Computed values

## HgTe (F-43m), +1.5% biaxial strain in the (110) plane, other dimensions held
PET-OMat-S (machine-learned potential) results
energy relative to the unstrained structure: 4.435 meV atom⁻¹
average in-plane stress (σxx + σyy)/2 (tensile > 0): 1.161 GPa